{"compound": "nickel silicide NiSi", "system": "(010) thin film, thickness of about 8 Å, with substitution of the outermost Ni by Co", "method": "PBEsol", "density of states within about 0.2 eV of the Fermi energy [states/eV per atom]": 0.514, "spin polarization around the Fermi energy [%]": -18.79, "maximum local spin moment [μB]": 0.308}
{"compound": "monoclinic SiGe3O8", "space_group": "C2", "method": "HSE06", "theoretical largest eigenvalue gap in the neighborhood of the Fermi level [eV]": 5.495, "theoretical energy gap between occupied and unoccupied states [eV]": 5.495}
{"compound": "orthorhombic Cs2Sn2Cl3Br3", "space_group": "Amm2", "method": "PET-MAD-S 1.6 (machine-learned potential)", "cell volume per atom [Å³/atom]": 37}
{"compound": "ZrGe3Si2N8", "space_group": "R-3m", "system": "neutral Si vacancy, 28-atom cell", "method": "PBEsol", "average outward movement of the atoms coordinating the defect site [Å]": 0.225, "maximum host-atom displacement [Å]": 0.270}
{"compound": "intermetallic Rb3Bi", "system": "(0001) thin film, thickness of about 12 Å, with substitution of the outermost Rb by K", "method": "WC", "EA [eV]": 2.2}
{"compound": "Hf3Cu4Ge2", "space_group": "P-62m", "system": "neutral Cu vacancy (9-fold site), 27-atom cell, from the pure elements", "method": "LAK", "remark": "doubtful: it includes the strain energy of another functional's geometry", "energy of formation [eV]": 0.4}
{"compound": "(110) chalcopyrite CuAlSe2 surface", "system": "6.0 Å thick layer", "method": "PBE", "avg. NN distance rNN [Å]": 2.376, "extent of the slab's atomic coordinates along the surface normal [Å]": 4.642, "minimum interatomic distance [Å]": 2.337}
{"compound": "orthorhombic In2Ga2As3N", "space_group": "Fmm2", "method": "PBEsol", "mass density [g cm⁻³]": 5.818, "avg. NN distance rNN [Å]": 2.228, "lattice parameter a [Å]": 7.860, "cell parameter along the b axis [Å]": 7.955, "cell parameter along the c axis [Å]": 11.10, "average distance between As and its 4 nearest neighbours [Å]": 2.542}